First-principles data

r2SCAN on HSE06 geometries predicts that the Sn vacancy next to Nb on the Sn site in rutile tin dioxide (charge -2, spin 1/2, about C1 symmetry, nucleus: Sn with 6 O at 1.94 to 2.10 Å, 4.73 Å from the atom with the most spin) (remark: the isotropic part lacks core polarization) has an isotropic ¹¹⁹Sn hyperfine coupling a of 22.7 MHz and an axial ¹¹⁹Sn hyperfine coupling b (A∥ = a + 2b) of -1.92 MHz.